| compound | symmetry | theory | result |
|---|---|---|---|
| orthorhombic VNi2BO6 | Pnma, no. 62 | r2SCAN+U | mean net atomic charge of Ni from Bader analysis 1.38 e; mean net atomic charge of V from Bader analysis 2.35 e; mean net atomic charge of B from Bader analysis 2.42 e; mean net atomic charge of O from Bader analysis -1.26 e |
| tetragonal AlNi3Ca2Ge4 | P-4m2, no. 115 | r2SCAN meta-GGA | mean net atomic charge of Ca from Bader analysis 1.38 e; mean net atomic charge of Ni from Bader analysis -0.48 e; mean net atomic charge of Al from Bader analysis 1.70 e; mean net atomic charge of Ge from Bader analysis -0.76 e |
| hexagonal CoFe3Sc2 | P63/mmc, no. 194 | r2SCAN meta-GGA | mean net atomic charge of Sc from Bader analysis 1.43 e; mean net atomic charge of Fe from Bader analysis -0.64 e; mean net atomic charge of Co from Bader analysis -0.94 e |
| Sc3CuS | Cmcm | r2SCAN meta-GGA | mean net atomic charge of Sc from Bader analysis 1.37 e; mean net atomic charge of Cu from Bader analysis -2.32 e; mean net atomic charge of S from Bader analysis -1.80 e |
| tetragonal Zn4NbTi5 | P4/mmm, no. 123 | r2SCAN meta-GGA | mean net atomic charge of Ti from Bader analysis 1.01 e; mean net atomic charge of Nb from Bader analysis -0.75 e; mean net atomic charge of Zn from Bader analysis -1.08 e |
| La2SnO5 | Pnma | r2SCAN meta-GGA | mean net atomic charge of La from Bader analysis 2.15 e; mean net atomic charge of Sn from Bader analysis 2.53 e; mean net atomic charge of O from Bader analysis -1.37 e |
| monoclinic holmium oxysulfate (Ho2O2(SO4)) | C2/c, no. 15 | r2SCAN meta-GGA | mean net atomic charge of Ho from Bader analysis 2.23 e; mean net atomic charge of S from Bader analysis 4.10 e; mean net atomic charge of O from Bader analysis -1.43 e |
| monoclinic IrNi4Fe3 | C2/m, no. 12 | r2SCAN meta-GGA | mean net atomic charge of Fe from Bader analysis 0.44 e; mean net atomic charge of Ni from Bader analysis -0.14 e; mean net atomic charge of Ir from Bader analysis -0.77 e |
| fluorpyromorphite (Pb5P3O12F) | - | r2SCAN meta-GGA | mean net atomic charge of Pb from Bader analysis 1.54 e; mean net atomic charge of P from Bader analysis 3.84 e; mean net atomic charge of O from Bader analysis -1.53 e; mean net atomic charge of F from Bader analysis -0.81 e |
| monoclinic HfMgNa2S4 | P2/m, no. 10 | r2SCAN meta-GGA | mean net atomic charge of Na from Bader analysis 0.86 e; mean net atomic charge of Mg from Bader analysis 1.71 e; mean net atomic charge of Hf from Bader analysis 2.29 e; mean net atomic charge of S from Bader analysis -1.43 e |
| orthorhombic C7H9FO3 | P212121, no. 19 | r2SCAN+rVV10 | mean net atomic charge of C from Bader analysis 0.36 e; mean net atomic charge of H from Bader analysis 0.20 e; mean net atomic charge of O from Bader analysis -1.19 e; mean net atomic charge of F from Bader analysis -0.68 e |
| orthorhombic Y4O4Se3 | Amm2, no. 38 | r2SCAN meta-GGA | mean net atomic charge of Y from Bader analysis 2.16 e; mean net atomic charge of O from Bader analysis -1.44 e; mean net atomic charge of Se from Bader analysis -0.96 e |
| tetragonal AlGaBeSe4 | I-4, no. 82 | r2SCAN meta-GGA | mean net atomic charge of Be from Bader analysis 1.63 e; mean net atomic charge of Ga from Bader analysis 1.08 e; mean net atomic charge of Al from Bader analysis 2.22 e; mean net atomic charge of Se from Bader analysis -1.23 e |
| orthorhombic ordered SrGa2.5Al1.5 | Ibam, no. 72 | r2SCAN meta-GGA | mean net atomic charge of Sr from Bader analysis 1.36 e; mean net atomic charge of Ga from Bader analysis -1.10 e; mean net atomic charge of Al from Bader analysis 0.93 e |
| tetragonal RuMnV4 | P4/mmm, no. 123 | r2SCAN meta-GGA | mean net atomic charge of V from Bader analysis 0.49 e; mean net atomic charge of Mn from Bader analysis -0.66 e; mean net atomic charge of Ru from Bader analysis -1.28 e |
| monoclinic AuPd2Te4 | C2/m, no. 12 | r2SCAN+rVV10 | mean net atomic charge of Pd from Bader analysis -0.12 e; mean net atomic charge of Au from Bader analysis -0.23 e; mean net atomic charge of Te from Bader analysis 0.12 e |
| tetragonal Pt9Fe2Cr | P4/mmm, no. 123 | r2SCAN meta-GGA | mean net atomic charge of Cr from Bader analysis 1.17 e; mean net atomic charge of Fe from Bader analysis 1.05 e; mean net atomic charge of Pt from Bader analysis -0.36 e |
| cubic rubidium hexafluorosilicate (Rb2SiF6) | Fm-3m, no. 225 | r2SCAN meta-GGA | mean net atomic charge of Rb from Bader analysis 0.93 e; mean net atomic charge of Si from Bader analysis 3.41 e; mean net atomic charge of F from Bader analysis -0.88 e |
| orthorhombic AlCaKTe3 | Cmcm, no. 63 | r2SCAN+rVV10 | mean net atomic charge of K from Bader analysis 0.82 e; mean net atomic charge of Ca from Bader analysis 1.46 e; mean net atomic charge of Al from Bader analysis 1.94 e; mean net atomic charge of Te from Bader analysis -1.41 e |
| monoclinic Sc5GeO5 | C2/m, no. 12 | r2SCAN meta-GGA | mean net atomic charge of Sc from Bader analysis 1.82 e; mean net atomic charge of Ge from Bader analysis -1.94 e; mean net atomic charge of O from Bader analysis -1.43 e |
| monoclinic NdK2P2S7 | P21/c, no. 14 | r2SCAN+rVV10 | mean net atomic charge of K from Bader analysis 0.85 e; mean net atomic charge of Nd from Bader analysis 1.98 e; mean net atomic charge of P from Bader analysis 1.52 e; mean net atomic charge of S from Bader analysis -0.96 e |
| monoclinic ZnAu6Ti2 | C2/m, no. 12 | r2SCAN meta-GGA | mean net atomic charge of Ti from Bader analysis 1.60 e; mean net atomic charge of Au from Bader analysis -0.64 e; mean net atomic charge of Zn from Bader analysis 0.64 e |
| tetragonal AlCoZr4 | I422, no. 97 | r2SCAN meta-GGA | mean net atomic charge of Zr from Bader analysis 0.70 e; mean net atomic charge of Co from Bader analysis -1.75 e; mean net atomic charge of Al from Bader analysis -1.05 e |
| trigonal Rh2MoZr3 | P-3m1, no. 164 | r2SCAN meta-GGA | mean net atomic charge of Zr from Bader analysis 1.43 e; mean net atomic charge of Mo from Bader analysis -1.04 e; mean net atomic charge of Rh from Bader analysis -1.63 e |